GeZrTi2O8 in Cmm2
functional: DFT-r2SCAN
remark: doubtful: it includes the strain energy of another functional's geometry
energy of formation: -3.03 eV/atom

SnMoS2Se2 in Cm
functional: DFT-r2SCAN
remark: doubtful: it includes the strain energy of another functional's geometry
energy of formation: -0.43 eV/atom